DFT results

Within DFT (PBEsol), CaSnF6 in Fm-3m is found to have an energy of formation of -3.1 eV/atom.